crystal	space group	system	method	remark	ħω_p of the lowest plasmon (most conductive polarisation or polarisation average) [eV]
perovskite Ti3AlN	-	-	r2SCAN, for the best-conducting or the mean polarisation	above a zero of ε1 at 0.97 eV that is too damped to count	14.42
HfCrSi (hafnium chromium silicide)	Pnma	wavelength: 555, thickness: 200	PBEsol, for the best-conducting or the mean polarisation	above a zero of ε1 at 0.92 eV that is too damped to count	19.02
ThCr2Si2-type LaCo2Si2	-	-	r2SCAN, for the best-conducting or the mean polarisation	above a zero of ε1 at 1.59 eV that is too damped to count	15.46
Sc3Ni4Ge4 (scandium nickel germanide)	Immm	-	r2SCAN, for the best-conducting or the mean polarisation	above a zero of ε1 at 0.74 eV that is too damped to count	17.06
Y2Ge3 (yttrium germanide)	Immm	-	r2SCAN, for the best-conducting or the mean polarisation	-	15.19
NbVInC (niobium vanadium indium carbide)	P-3m1	-	r2SCAN, for the best-conducting or the mean polarisation	above a zero of ε1 at 0.83 eV that is too damped to count	17.78
Dy-Ni-Sn compound Dy2Ni2Sn	P4/mbm	-	r2SCAN, for the best-conducting or the mean polarisation	above a zero of ε1 at 4.44 eV that is too damped to count	14.97
Hf-Ni-Ga compound HfNiGa	P-62m	-	r2SCAN, for the best-conducting or the mean polarisation	above a zero of ε1 at 0.86 eV that is too damped to count	17.03